Task: estimate the DFT-r2SCAN result for an H atom (of a hydroxyl; nearest O at 0.981 and 2.02 Å; its O has Ga at 1.94 Å (which has 3 O), Zn at 2.10 Å (4 O), Zn at 2.12 Å (4 O)) at interstitial H (charge -1; as a hydroxyl; nearest metals Zn at 2.4 Å, Zn at 2.5 Å, Ga at 2.6 Å, Zn at 2.7 Å and Ga at 3.2 Å) in Ga-Zn-O in the amorphous phase (Ga:Zn at. ratio 1:2) (remark: such values missed their lab check, which had only other elements; a learned potential made the glass; the structure isn't a minimum in HSE06; metals trap two of the electrons, and in HSE06 such forms are almost never as stable as charge +1; includes a lasting rearrangement of the glass).
Answer: C_Q (e²qQ/h) of ²H 0.250 MHz and quadrupole asymmetry parameter η 0.02

Q: What does HSE06 on r2SCAN geometries give for an H atom (neighbours Zn at 1.61 Å (which has 3 O), Ga at 1.72 Å (4 O); nearest O at 2.46 and 2.59 Å) at interstitial H (charge -1; as H on metal; nearest metals Zn at 1.6 Å, Ga at 1.7 Å, Ga at 3.1 Å, Zn at 3.2 Å and Zn at 3.4 Å) in amorphous Ga-Zn oxide (Ga:Zn = 1:5) (remark: such values missed their lab check, which had only other elements; a learned potential made the glass; usually not the lowest form at this charge)?
A: The C_Q (e²qQ/h) of ²H is 0.082 MHz and the quadrupole asymmetry parameter η is 0.27.

Task: estimate the LAK on r2SCAN geometries result for an H atom (neighbours In at 1.97 Å (which has 4 O), In at 2.03 Å (5 O); nearest O at 2.64 and 2.78 Å) at an O vacancy holding one H (charge +1; as H on metal; the missing O was bonded to 2 In and 1 Ga; nearest metals In at 2.1 Å, In at 2.3 Å, Ga at 2.7 Å, Zn at 3.0 Å and Ga at 3.2 Å) in amorphous phase of In-Ga-Zn-O with 2:1:3 cation stoichiometry (remark: such values missed their lab check, which had only other elements; a learned potential made the glass; includes a lasting rearrangement of the glass).
Answer: C_Q (e²qQ/h) of ²H 0.039 MHz and quadrupole asymmetry parameter η 0.31

Task: estimate the HSE06 on r2SCAN geometries result for an H atom (neighbours Ga at 1.62 Å (which has 5 O), In at 2.07 Å (5 O); nearest O at 2.32 and 2.38 Å) at interstitial H (charge -1; as H on metal; nearest metals Ga at 1.6 Å, In at 2.1 Å, Ga at 2.8 Å, Ga at 2.8 Å and Ga at 2.8 Å) in In-Ga-O in the amorphous phase (In:Ga at. ratio 1:2) (remark: such values missed their lab check, which had only other elements; a learned potential made the glass; usually not the lowest form at this charge).
Answer: C_Q (e²qQ/h) of ²H 0.053 MHz and quadrupole asymmetry parameter η 0.49

Task: estimate the HSE06 on r2SCAN geometries result for an H atom (neighbours Ga at 1.55 Å (which has 3 O); nearest O at 2.48 and 2.59 Å) at an O vacancy holding one H (charge +1; as H on metal; the missing O was bonded to 3 Ga; nearest metals Ga at 1.6 Å, Ga at 2.0 Å, Ga at 3.0 Å, Ga at 3.1 Å and Zn at 3.3 Å) in Ga-Zn-O in the amorphous phase (Ga:Zn at. ratio 5:1) (remark: such values missed their lab check, which had only other elements; a learned potential made the glass; includes a lasting rearrangement of the glass).
Answer: C_Q (e²qQ/h) of ²H 0.075 MHz and quadrupole asymmetry parameter η 0.18

Task: estimate the HSE06 on r2SCAN geometries result for an H atom (neighbours In at 1.83 Å (which has 4 O); nearest O at 2.66 and 2.69 Å) at interstitial H (charge -1; as H on metal; nearest metals In at 1.8 Å, In at 3.0 Å, Ga at 3.1 Å, Ga at 3.2 Å and Ga at 3.2 Å) in amorphous phase of In-Ga-Zn-O with 1:4:1 cation stoichiometry (remark: such values missed their lab check, which had only other elements; a learned potential made the glass; usually not the lowest form at this charge; includes a lasting rearrangement of the glass).
Answer: C_Q (e²qQ/h) of ²H 0.042 MHz and quadrupole asymmetry parameter η 0.05

Q: What does DFT-r2SCAN give for an H atom (neighbours Ga at 1.71 Å (which has 4 O), Ga at 1.87 Å (4 O); nearest O at 2.45 and 2.65 Å) at an O vacancy holding one H (charge -1; as H on metal; the missing O was bonded to 2 In and 1 Ga; nearest metals Ga at 1.6 Å, In at 1.6 Å, In at 2.8 Å, Ga at 3.2 Å and Zn at 3.5 Å) in amorphous phase of In-Ga-Zn-O with 2:1:2 cation stoichiometry (remark: such values missed their lab check, which had only other elements; a learned potential made the glass; it may ionize in a larger cell; metals trap two of the electrons, and in HSE06 such forms are almost never as stable as charge +1)?
A: The C_Q (e²qQ/h) of ²H is 0.068 MHz and the quadrupole asymmetry parameter η is 0.09.

Task: estimate the LAK on r2SCAN geometries result for an H atom (of a hydroxyl; nearest O at 0.973 and 1.90 Å; its O has Ga at 2.02 Å (which has 5 O), Ga at 2.03 Å (5 O)) at interstitial H (charge -1; as a hydroxyl; nearest metals Ga at 2.3 Å, Ga at 2.5 Å, Ga at 2.6 Å, Ga at 2.7 Å and Ga at 2.9 Å) in In-Ga-O in the amorphous phase (In:Ga at. ratio 1:5) (remark: such values missed their lab check, which had only other elements; a learned potential made the glass; metals trap two of the electrons, and in HSE06 such forms are almost never as stable as charge +1; includes a lasting rearrangement of the glass).
Answer: C_Q (e²qQ/h) of ²H 0.267 MHz and quadrupole asymmetry parameter η 0.05

Task: estimate the HSE06 on r2SCAN geometries result for an H atom (of a hydroxyl; nearest O at 0.992 and 1.79 Å; its O has Zn at 2.02 Å (which has 4 O), In at 2.18 Å (6 O), In at 2.37 Å (6 O)) at interstitial H (charge +1; as a hydroxyl; nearest metals Zn at 2.4 Å, In at 2.6 Å, In at 2.7 Å, In at 3.0 Å and In at 3.1 Å) in In-Zn-O in the amorphous phase (In:Zn at. ratio 5:1) (remark: such values missed their lab check, which had only other elements; a learned potential made the glass).
Answer: C_Q (e²qQ/h) of ²H 0.214 MHz and quadrupole asymmetry parameter η 0.06

Q: What does DFT-r2SCAN give for an H atom (of a hydroxyl; nearest O at 0.994 and 1.71 Å; its O has In at 2.11 Å (which has 5 O), In at 2.28 Å (6 O)) at interstitial H (charge +1; as a hydroxyl; nearest metals Zn at 2.5 Å, In at 2.6 Å, In at 2.6 Å, Zn at 2.7 Å and In at 2.8 Å) in In-Zn-O in the amorphous phase (In:Zn at. ratio 2:1) (remark: such values missed their lab check, which had only other elements; a learned potential made the glass)?
A: The C_Q (e²qQ/h) of ²H is 0.205 MHz and the quadrupole asymmetry parameter η is 0.06.

Q: What does LAK on r2SCAN geometries give for an H atom (neighbours In at 1.99 Å (which has 4 O), In at 2.11 Å (5 O), In at 2.31 Å (5 O); nearest O at 2.57 and 2.57 Å) at an O vacancy holding one H (charge +1; as H on metal; the missing O was bonded to 4 In; nearest metals In at 2.1 Å, In at 2.1 Å, In at 2.4 Å, In at 2.5 Å and Ga at 3.4 Å) in In-Ga-O in the amorphous phase (In:Ga at. ratio 2:1) (remark: such values missed their lab check, which had only other elements; a learned potential made the glass)?
A: The C_Q (e²qQ/h) of ²H is 0.041 MHz and the quadrupole asymmetry parameter η is 0.37.

Task: estimate the LAK on r2SCAN geometries result for an H atom (neighbours In at 1.78 Å (which has 4 O); nearest O at 2.49 and 2.62 Å) at an O vacancy holding one H (charge -1; as H on metal; the missing O was bonded to 2 In and 1 Ga; nearest metals In at 1.6 Å, Ga at 2.4 Å, In at 2.4 Å, Ga at 2.8 Å and Zn at 3.1 Å) in amorphous phase of In-Ga-Zn-O with 2:3:1 cation stoichiometry (remark: such values missed their lab check, which had only other elements; a learned potential made the glass; metals trap two of the electrons, and in HSE06 such forms are almost never as stable as charge +1).
Answer: C_Q (e²qQ/h) of ²H 0.045 MHz and quadrupole asymmetry parameter η 0.31

Q: What does HSE06 on r2SCAN geometries give for an H atom (of a hydroxyl; nearest O at 1.027 and 1.52 Å; its O has In at 2.14 Å (which has 5 O), In at 2.28 Å (5 O), In at 2.34 Å (6 O)) at interstitial H (charge +1; as a hydroxyl; nearest metals In at 2.6 Å, In at 2.7 Å, In at 2.7 Å, In at 2.9 Å and In at 2.9 Å) in amorphous In2O3 (remark: such values missed their lab check, which had only other elements; a learned potential made the glass)?
A: The C_Q (e²qQ/h) of ²H is 0.138 MHz and the quadrupole asymmetry parameter η is 0.04.

Task: estimate the DFT-r2SCAN result for an H atom (neighbours Zn at 1.70 Å (which has 4 O), In at 1.85 Å (5 O); nearest O at 2.36 and 2.43 Å) at an O vacancy with one H 2.9 Å away (charge -1; as H on metal; the missing O was bonded to 2 In, 1 Ga and 1 Zn; the metals nearest to the vacant site are In at 1.4 Å, Ga at 1.7 Å, In at 2.5 Å, Zn at 2.5 Å and In at 3.6 Å) in amorphous phase of In-Ga-Zn-O with 3:1:1 cation stoichiometry (remark: such values missed their lab check, which had only other elements; a learned potential made the glass; metals trap two of the electrons, and in HSE06 such forms are almost never as stable as charge +1).
Answer: C_Q (e²qQ/h) of ²H 0.080 MHz and quadrupole asymmetry parameter η 0.01

Q: What does DFT-r2SCAN give for an H atom (neighbours In at 1.73 Å (which has 5 O); nearest O at 2.55 and 2.68 Å) at an O vacancy holding two H (charge 0; as two H on metals; the missing O was bonded to 2 In and 2 Zn; nearest metals Zn at 1.8 Å, In at 2.2 Å, In at 2.4 Å, Zn at 2.6 Å and Ga at 3.3 Å) in amorphous phase of In-Ga-Zn-O with 1:1:2 cation stoichiometry (remark: such values missed their lab check, which had only other elements; a learned potential made the glass)?
A: The C_Q (e²qQ/h) of ²H is 0.059 MHz and the quadrupole asymmetry parameter η is 0.04.

Q: What does DFT-r2SCAN give for an H atom (of a hydroxyl; nearest O at 0.994 and 3.08 Å; its O has Zn at 1.91 Å (which has 4 O), Zn at 1.94 Å (4 O), Zn at 2.13 Å (5 O)) at interstitial H (charge -1; as a hydroxyl; nearest metals Zn at 2.0 Å, Zn at 2.3 Å, Zn at 2.5 Å, Zn at 2.5 Å and Zn at 2.8 Å) in amorphous In-Zn oxide (In:Zn = 1:5) (remark: such values missed their lab check, which had only other elements; a learned potential made the glass; it may ionize in a larger cell; metals trap two of the electrons, and in HSE06 such forms are almost never as stable as charge +1)?
A: The C_Q (e²qQ/h) of ²H is 0.214 MHz and the quadrupole asymmetry parameter η is 0.07.

Q: What does HSE06 on r2SCAN geometries give for an H atom (neighbours Ga at 1.70 Å (which has 3 O), In at 2.01 Å (5 O); nearest O at 2.40 and 2.55 Å) at an O vacancy holding one H (charge -1; as H on metal; the missing O was bonded to 2 In and 2 Ga; nearest metals Ga at 1.9 Å, In at 2.1 Å, In at 2.2 Å, Ga at 2.3 Å and Ga at 3.6 Å) in In-Ga-O in the amorphous phase (In:Ga at. ratio 1:1) (remark: such values missed their lab check, which had only other elements; a learned potential made the glass; metals trap two of the electrons, and in HSE06 such forms are almost never as stable as charge +1)?
A: The C_Q (e²qQ/h) of ²H is 0.062 MHz and the quadrupole asymmetry parameter η is 0.33.

Q: What does HSE06 on r2SCAN geometries give for an H atom (of a hydroxyl; nearest O at 0.970 and 2.44 Å; its O has In at 2.24 Å (which has 6 O), In at 2.25 Å (5 O), Zn at 2.27 Å (5 O)) at interstitial H (charge +1; as a hydroxyl; nearest metals In at 2.6 Å, In at 2.6 Å, Zn at 2.7 Å, Zn at 2.7 Å and In at 3.0 Å) in amorphous phase of In-Ga-Zn-O with 5:1:6 cation stoichiometry (remark: such values missed their lab check, which had only other elements; a learned potential made the glass)?
A: The C_Q (e²qQ/h) of ²H is 0.292 MHz and the quadrupole asymmetry parameter η is 0.05.

Q: What does LAK on r2SCAN geometries give for an H atom (neighbours Ga at 1.61 Å (which has 3 O), Zn at 1.95 Å (3 O); nearest O at 2.84 and 2.88 Å) at an O vacancy holding two H (charge +2; as one H on metal and a hydroxyl; the missing O was bonded to 2 Ga and 1 Zn; nearest metals Ga at 1.8 Å, Zn at 2.2 Å, Ga at 2.9 Å, Zn at 3.1 Å and Ga at 3.2 Å) in Ga-Zn-O in the amorphous phase (Ga:Zn at. ratio 1:1) (remark: such values missed their lab check, which had only other elements; a learned potential made the glass)?
A: The C_Q (e²qQ/h) of ²H is 0.077 MHz and the quadrupole asymmetry parameter η is 0.12.

Task: estimate the DFT-r2SCAN result for an H atom (neighbours Zn at 1.62 Å (which has 3 O), In at 1.93 Å (4 O), In at 2.22 Å (3 O); nearest O at 2.50 and 2.55 Å) at an O vacancy holding one H (charge -1; as H on metal; the missing O was bonded to 3 In; nearest metals In at 1.7 Å, In at 1.7 Å, In at 2.2 Å, Zn at 3.1 Å and Zn at 3.3 Å) in a-InGaZnO4 at a low density of 4.75 g/cm³ (remark: such values missed their lab check, which had only other elements; a learned potential made the glass; it may ionize in a larger cell; metals trap two of the electrons, and in HSE06 such forms are almost never as stable as charge +1; the sign means little, as η is near 1).
Answer: C_Q (e²qQ/h) of ²H -0.050 MHz and quadrupole asymmetry parameter η 0.93

Q: What does LAK on r2SCAN geometries give for an H atom (neighbours Ga at 1.60 Å (which has 3 O), Zn at 1.93 Å (3 O); nearest O at 2.73 and 2.74 Å) at an O vacancy holding two H (charge 0; as two H on metals; the missing O was bonded to 2 Ga and 2 Zn; nearest metals Ga at 2.2 Å, Ga at 2.4 Å, Zn at 2.5 Å, Zn at 2.6 Å and Ga at 3.6 Å) in Ga-Zn-O in the amorphous phase (Ga:Zn at. ratio 2:1) (remark: such values missed their lab check, which had only other elements; a learned potential made the glass)?
A: The C_Q (e²qQ/h) of ²H is 0.068 MHz and the quadrupole asymmetry parameter η is 0.29.